Calculated properties

Within r2SCAN, Nd2O2S (P-3m1) (at 600 K) is found to have a Λ_median of heat-carrying phonons of 34 nm, a thermal-conductivity-weighted median phonon group velocity of 2.7 km/s and a median lifetime of heat-carrying phonons of 11 ps.

Er(OH)₂Cl (No. 11) (evaluated at temperature T = 300 K) was studied in r²SCAN+rVV10, where its Λ_median of heat-carrying phonons equals 27 nm, its thermal-conductivity-weighted median phonon group velocity equals 2.3 km/s and its median lifetime of heat-carrying phonons equals 10 ps.